| Crystal | Space group | Method | Result |
|---|---|---|---|
| RuRh4Pt7 | P-3m1, trigonal | DFT (r2SCAN) | Ru–Pt nearest-neighbor distance 2.70 Å; Rh–Pt nearest-neighbor distance 2.73 Å |
| h-YFeO3 | P63cm, hexagonal | r2SCAN+U | Fe–O nearest-neighbor distance 1.92 Å; Y–O nearest-neighbor distance 2.26 Å |
| MnN2O2 | P21/m, monoclinic | r2SCAN+rVV10 | N–N nearest-neighbor distance 1.09 Å; Mn–O nearest-neighbor distance 1.89 Å |
| NiRh2Pt5 | Fmmm, orthorhombic | DFT (r2SCAN) | Ni–Pt nearest-neighbor distance 2.73 Å; Pt–Pt nearest-neighbor distance 2.73 Å; Rh–Rh nearest-neighbor distance 2.73 Å |
| Rb2NaZn2H5C4O14 | P21/c, monoclinic | r2SCAN+rVV10 | H–O nearest-neighbor distance 0.99 Å; C–O nearest-neighbor distance 1.27 Å; Zn–O nearest-neighbor distance 1.99 Å; Na–O nearest-neighbor distance 2.31 Å; Rb–O nearest-neighbor distance 2.79 Å |
| C28H34N8O4Se2 | P-1, triclinic | r2SCAN+rVV10 | H–N nearest-neighbor distance 1.03 Å; C–H nearest-neighbor distance 1.08 Å; C–O nearest-neighbor distance 1.23 Å; C–N nearest-neighbor distance 1.29 Å; C–Se nearest-neighbor distance 1.91 Å |
| MnPt5Zn2 | I4/mmm, tetragonal | DFT (r2SCAN) | Pt–Zn nearest-neighbor distance 2.64 Å; Mn–Pt nearest-neighbor distance 2.78 Å; Pt–Pt nearest-neighbor distance 2.78 Å |
| Ti2CrCoRh2Al2 | P-4m2, tetragonal | DFT (r2SCAN) | Co–Al nearest-neighbor distance 2.58 Å; Rh–Al nearest-neighbor distance 2.58 Å; Ti–Co nearest-neighbor distance 2.59 Å; Ti–Rh nearest-neighbor distance 2.59 Å; Ti–Cr nearest-neighbor distance 2.63 Å |
| YPd15Sb4 | P4/mmm, tetragonal | DFT (r2SCAN) | Pd–Sb nearest-neighbor distance 2.79 Å; Pd–Pd nearest-neighbor distance 2.81 Å; Y–Pd nearest-neighbor distance 2.87 Å |
| Sc4ZnGaO | Cmcm, orthorhombic | DFT (r2SCAN) | Sc–O nearest-neighbor distance 2.12 Å; Sc–Zn nearest-neighbor distance 2.77 Å; Sc–Ga nearest-neighbor distance 2.78 Å |
| NbNi14In | P4/mmm, tetragonal | DFT (r2SCAN) | Ni–Ni nearest-neighbor distance 2.44 Å; Nb–Ni nearest-neighbor distance 2.54 Å; Ni–In nearest-neighbor distance 2.54 Å |
| NaScGa2Cl6 | P21/c, monoclinic | r2SCAN+rVV10 | Sc–Cl nearest-neighbor distance 2.48 Å; Na–Cl nearest-neighbor distance 2.74 Å; Ga–Cl nearest-neighbor distance 2.85 Å |
| Sn3AsS2 | I4/mmm, tetragonal | DFT (r2SCAN) | Sn–S nearest-neighbor distance 2.80 Å; Sn–As nearest-neighbor distance 2.87 Å |
| Bi2InO4F | C2/m, monoclinic | DFT (r2SCAN) | In–O nearest-neighbor distance 2.20 Å; Bi–O nearest-neighbor distance 2.25 Å; Bi–F nearest-neighbor distance 2.60 Å |
| K3PdSc2O6 | C2/m | DFT (r2SCAN) | Pd–O nearest-neighbor distance 2.10 Å; Sc–O nearest-neighbor distance 2.10 Å; K–O nearest-neighbor distance 2.57 Å |
| RbGdP2S6 | P-1 | r2SCAN+rVV10 | P–S nearest-neighbor distance 2.01 Å; Gd–S nearest-neighbor distance 2.82 Å; Rb–S nearest-neighbor distance 3.20 Å |
| Sc8RuSn2 | Immm, orthorhombic | DFT (r2SCAN) | Sc–Ru nearest-neighbor distance 2.54 Å; Sc–Sn nearest-neighbor distance 3.11 Å; Sc–Sc nearest-neighbor distance 3.16 Å |
| C5H6LiN3O3 | P21/c, monoclinic | r2SCAN+rVV10 | O–H nearest-neighbor distance 0.97 Å; N–H nearest-neighbor distance 1.01 Å; C–H nearest-neighbor distance 1.08 Å; C–O nearest-neighbor distance 1.26 Å; C–N nearest-neighbor distance 1.33 Å; Li–O nearest-neighbor distance 1.98 Å |
| Ca2CoAgN | P4/mmm, tetragonal | DFT (r2SCAN) | Co–N nearest-neighbor distance 1.78 Å; Ca–N nearest-neighbor distance 2.53 Å; Ca–Ag nearest-neighbor distance 3.09 Å |
| Rh2Ir3S8 | C2/m | DFT (r2SCAN) | Rh–S nearest-neighbor distance 2.28 Å; Ir–S nearest-neighbor distance 2.33 Å |
| IrAg2Ga8 | C2/m, monoclinic | DFT (r2SCAN) | Ir–Ga nearest-neighbor distance 2.48 Å; Ga–Ga nearest-neighbor distance 2.53 Å; Ag–Ga nearest-neighbor distance 2.62 Å |
| Nb4BC2 | Cmcm, orthorhombic | DFT (r2SCAN) | Nb–C nearest-neighbor distance 2.14 Å; Nb–B nearest-neighbor distance 2.28 Å |
| Hf2NbGe | P4/mmm, tetragonal | DFT (r2SCAN) | Hf–Ge nearest-neighbor distance 2.90 Å; Hf–Nb nearest-neighbor distance 2.94 Å |
| Pu2TcAu | P4/mmm, tetragonal | DFT (r2SCAN) | Pu–Tc nearest-neighbor distance 2.95 Å; Pu–Au nearest-neighbor distance 3.19 Å |
| C13H10BrNO2 | P-1, triclinic | r2SCAN+rVV10 | C–Br nearest-neighbor distance 1.90 Å |
| Ba2Al2Ge2P | C2/m, monoclinic | DFT (r2SCAN) | Al–P nearest-neighbor distance 2.36 Å; Al–Ge nearest-neighbor distance 2.59 Å; Ba–P nearest-neighbor distance 3.12 Å |
| C28H30MnN6O8S2 | P-1 | r2SCAN+rVV10 | H–O nearest-neighbor distance 0.98 Å; H–C nearest-neighbor distance 1.08 Å; N–C nearest-neighbor distance 1.18 Å; C–O nearest-neighbor distance 1.21 Å; C–C nearest-neighbor distance 1.38 Å; C–S nearest-neighbor distance 1.62 Å |
| Sc3Pd12Bi | P4/mmm, tetragonal | DFT (r2SCAN) | Sc–Pd nearest-neighbor distance 2.77 Å; Pd–Pd nearest-neighbor distance 2.79 Å; Pd–Bi nearest-neighbor distance 2.83 Å |
| C5H13N3O5 | P21, monoclinic | r2SCAN+rVV10 | H–N nearest-neighbor distance 1.03 Å; C–H nearest-neighbor distance 1.09 Å; C–O nearest-neighbor distance 1.25 Å; O–N nearest-neighbor distance 1.25 Å |
| Fr4OsO4 | I4/m | r2SCAN+rVV10 | Os–O nearest-neighbor distance 1.90 Å; Fr–O nearest-neighbor distance 2.87 Å |
| CsNaMg2P2 | P4mm | r2SCAN+rVV10 | Mg–P nearest-neighbor distance 2.57 Å; Na–Mg nearest-neighbor distance 3.18 Å; Cs–P nearest-neighbor distance 3.60 Å |
| Ba2LaYS4 | P2/m, monoclinic | r2SCAN+rVV10 | Y–S nearest-neighbor distance 2.81 Å; La–S nearest-neighbor distance 2.92 Å; Ba–S nearest-neighbor distance 3.10 Å |